Computed values

* AlTa3O9 (C2/c): r2SCAN meta-GGA bulk modulus 54 GPa
* orthorhombic Ga4 O7 Pb1 (#31): r2SCAN meta-GGA r2SCAN high-frequency relative permittivity 3.56
* Ti2GeN (P63/mmc), (10-11) surface: r2SCAN meta-GGA E<sub>surf</sub> 1.71 J/m2
* monoclinic Cr1 Mn1 Si2 (#4): r2SCAN meta-GGA net magnetic moment μ 0.75 μ_B/atom
* CaSiP2 (I-42d): r2SCAN meta-GGA ρ<sub>calc</sub> 2.49 g/cm3, decomposition energy ΔE<sub>d</sub> (compound minus competing phases) 27 meV per atom, cohesive energy 4.18 eV/atom
* tetragonal O1 Pd1 Ti3 (#140): r2SCAN meta-GGA computed bandgap energy 0.00 eV
* orthorhombic Fe2 Si3 Y3 (#63): r2SCAN meta-GGA E<sub>form</sub> -0.64 eV/atom
* monoclinic F2 H1 K3 O6 P2 (#9): r2SCAN meta-GGA bulk modulus 33 GPa
* FeB-type ZrGe: r2SCAN meta-GGA modulus of rigidity 76 GPa, modulus of elasticity 191 GPa
* rhombohedral Mg3 Ni1 O4 (#166), start: r²SCAN: spin-polarised G0W0@r2SCAN energy of the lowest unoccupied d state above the CBM (G0W0 from r2SCAN) 0.19 eV
* L12 FePd3 (Pm-3m), (110) surface: r2SCAN meta-GGA E<sub>surf</sub> 1.86 J/m2
* trigonal Mg2 O3 Zn1 (#164): r2SCANh E<sub>form</sub> -2.52 eV/atom
* orthorhombic Bi2 O2 S1 (#58): r2SCAN+rVV10 net magnetic moment μ 0.00 μ_B/atom
* tetragonal Hf1 Te1 (#129): rev-vdW-DF2 ρ<sub>calc</sub> 10.45 g/cm3, decomposition energy ΔE<sub>d</sub> (compound minus competing phases) 4 meV per atom, Fermi-level density of states 0.61 per eV per atom
* tetragonal Fe1 Ni8 (#139): r2SCAN meta-GGA bulk modulus 219 GPa
* cubic Mg1 Se4 Zn3 (#215): HSE06 hybrid DFT computed bandgap energy 2.64 eV
* cubic Co7 Fe1 (#225): r2SCAN meta-GGA modulus of rigidity 93 GPa, modulus of elasticity 243 GPa
* tetragonal Ag2 Be1 Ge1 S4 (#82): HSE06 hybrid DFT computed direct gap E<sub>g</sub>^dir 2.66 eV, computed band gap with SOC 2.65 eV
* La3MnFeSe7 (P63): r2SCAN meta-GGA net magnetic moment μ 0.00 μ_B/atom
* Mn3GeC (Pm-3m): r2SCAN meta-GGA E<sub>form</sub> -0.10 eV/atom
* monoclinic Ca5 N6 Si2 (#15): diffusion Monte Carlo on cohesion (with LDA's fixed nodes) DMC atomization energy per atom 4.96 eV/atom
* orthorhombic Sn1 Ti5 (#65): r2SCAN meta-GGA bulk modulus 112 GPa
* monoclinic Rb1 Te4 (#14): HSE06 hybrid DFT computed direct gap E<sub>g</sub>^dir 0.95 eV, computed band gap with SOC 0.81 eV
* trigonal Cr1 S6 Ta2 (#162): r2SCAN meta-GGA modulus of rigidity 56 GPa, modulus of elasticity 136 GPa
* CaB4 (P4/mbm), (001) surface: r2SCAN meta-GGA E<sub>vac</sub> − E<sub>F</sub> 2.87 eV
* α-Ta<sub>5</sub>Si<sub>3</sub>: r2SCAN meta-GGA ρ<sub>calc</sub> 13.00 g/cm3, decomposition energy ΔE<sub>d</sub> (compound minus competing phases) -61 meV per atom, cohesive energy 7.39 eV/atom, Fermi-level density of states 0.33 per eV per atom [measured: density = 13.401 g/cm³ (X-ray)]
* cubic O3 Pb2 Rb2 (#199): r2SCAN+rVV10 net magnetic moment μ 0.00 μ_B/atom
* zinc-blende GaN (F-43m): derived from the RPA on a second structure type (on r2SCAN's orbitals) magnitude of the RPA total-energy difference relative to the rocksalt (B1) phase 464 meV per atom
* trigonal Ce1 Cl6 Cs2 (#164): r2SCAN meta-GGA ρ<sub>calc</sub> 3.43 g/cm3, decomposition energy ΔE<sub>d</sub> (compound minus competing phases) -88 meV per atom, cohesive energy 3.83 eV/atom
* trigonal Al1 Co2(10-10) surface (#164): r2SCAN meta-GGA E<sub>vac</sub> − E<sub>F</sub> 4.40 eV
* tetragonal Fe1 Sb2 Ti4 (#140): r2SCAN meta-GGA E<sub>form</sub> -0.46 eV/atom
* tetragonal Cd1 Hg2 S4 Zn1 (#121): GW (G0W0@r2SCAN) computed bandgap energy 1.46 eV